Calculated properties

crystal	space group	case	functional	result
ordered SnS₀.₂₅Se₀.₅Te₀.₂₅	Pmm2	+2% biaxial strain parallel to (001)	PBEsol	longest Sn–neighbour distance in the first coordination sphere 3.202 Å; strain along the (001) plane normal -1.444 %
ordered Sn₀.₁₂₅Si₀.₃₇₅Ge₀.₅	Pmm2	-1.5% biaxial strain parallel to (001)	r2SCAN	longest Sn–neighbour distance in the first coordination sphere 2.598 Å; strain along the (001) plane normal 1.102 %
Ag₃Cu₃Sn₂	Pm	+1% biaxial strain parallel to (100)	PBE	longest Sn–neighbour distance in the first coordination sphere 3.045 Å; strain along the (100) plane normal -1.516 %
ordered Sn₁.₅Ge₀.₅SiN₄	Pm	+2.4% biaxial strain parallel to (001)	PBEsol	longest Sn–neighbour distance in the first coordination sphere 2.120 Å; strain along the (001) plane normal -1.848 %
ordered Sn₀.₄Si₀.₆	Imm2	-	PBE	longest Sn–neighbour distance in the first coordination sphere 2.794 Å
ordered Sn₀.₂₅Si₀.₇₅	Fmm2	-1.5% biaxial strain parallel to (010)	PBEsol	longest Sn–neighbour distance in the first coordination sphere 2.607 Å; strain along the (010) plane normal 1.345 %
ordered SnS₁.₅Se₀.₅	Imm2	-0.75% biaxial strain parallel to (001)	r2SCAN	longest Sn–neighbour distance in the first coordination sphere 2.700 Å; strain along the (001) plane normal 0.657 %
Pd₃Sn	Pmmn	+0.8% biaxial strain parallel to (100)	PBEsol	longest Sn–neighbour distance in the first coordination sphere 2.889 Å; strain along the (100) plane normal -0.773 %